Crystal & Space group & Case & Theory & Remark & Substitution energy [eV] \\
\hline
Sb2AsS2 & #12 & Ir atom occupying a Sb lattice site (5-fold site), 1 in 12 & r²SCAN+D3(BJ) & - & 0.68 \\
WCaO4 & #15 & Zr atom occupying a Ca lattice site, 1 in 4 & optB88-vdW & doubtful: it includes the strain energy of another functional's geometry & 1.81 \\
Ni6LaGe4 & #187 & In atom occupying a Ge lattice site (9-fold site), 1 in 12 & GGA-PBEsol & - & 1.24 \\
Mg2Pb3S3Se2 & C2/m & As substituting for S (next to 3 Mg and 3 Pb), 1 in 9 & PET-OMAD-S (machine-learned potential) & - & 1.81 \\
AlNi3Ca2Si4 & #115 & Hg atom occupying an Al lattice site, 1 in 4 & PET-MAD-S 1.6 (machine-learned potential) & - & 1.36 \\
Si2GeSn & #24 & Pb atom occupying a Si lattice site (next to 2 Ge and 2 Si), 1 in 16 & MS1 & doubtful: it includes the strain energy of another functional's geometry & 0.71 \\
Pt2FeW & #123 & Mo atom occupying a W lattice site, 1 in 8 & r²SCAN & doubtful: it includes the strain energy of another functional's geometry & -0.23 \\
Hg3CdSTe3 & #160 & Cu atom occupying a Cd lattice site, 1 in 4 & r²SCAN & - & 1.14 \\
Sr3Sn2O7 & Cmcm & Bi substituting for Sr (5-fold site), 1 in 6 & GGA-PBEsol & - & 5.68 \\
NbSi2 & #151 & Ti atom occupying a Nb lattice site, 1 in 9 & GGA-PBEsol & - & -0.10 \\
wolframite TaInO4 & - & Nb atom occupying an In lattice site, 1 in 4 & GGA-PBEsol & - & -0.67 \\
Ag2CuAl & P4mm & Zn substituting for Al, 1 in 8 & HSE & - & 0.21 \\
AlYGe & #139 & La atom occupying an Y lattice site, 1 in 10 & GGA-PBEsol & - & 0.28 \\
chalcopyrite-type CuPN2 & - & Hf atom occupying a Cu lattice site, 1 in 10 & r²SCAN+rVV10 & - & 3.00 \\
Sr2AlNbO6 & Fm-3m & Rh substituting for Al, 1 in 4 & vdW-DF3-opt1 & - & 6.19 \\
RbInAs & C2/m & Ge substituting for In, 1 in 12 & r²SCAN & doubtful & 1.24 \\